First-principles data

PBEsol ΔSCF on r2SCAN+rVV10 geometries predicts that a C atom (in C2H8HfInO3; bonded to 3 H and In; one of 2 alike) of the adsorbed product of the step Hf-O-H* + InMe3 → Hf-O-InMe2* + CH4 (earlier: HfCl4 binds at O-H and loses Cl as HCl, then H2O replaces the grafted group's Cl with OH, releasing HCl (three times)) on hydroxylated α-cristobalite SiO2(101) (single silanols, 4.9 OH/nm²) (θ = 0.61 nm⁻²) (remark: not checked against measurements; the product may have lower forms) has a shift in carbon 1s binding energy from that of carbon bonded to 3 H and In in trimethylindium vapour of 0.02 eV.